Calculated properties

r2SCAN predicts that the Cu_Al substitutional defect at the Al3Sc(111)/Ti(0001) coincidence-lattice interface (Γ = 1/0.87 atoms/nm², 1:4 interface supercell, twisted by 0°, Ti lattice strained -1.6% and -1.6%) (remark: not checked against measurements; an idealized interface, with no sites tried inside the Ti; the conductor would break within itself first) has a fracture-surface segregation energy of a substitutional solute relative to bulk Al3Sc, solute on the Al3Sc side (negative if bound) of 0.46 eV.